Computed values

According to r²SCAN+rVV10, NbV3Te8 (P-6m2, hexagonal) has a volume of 26 Å³/atom.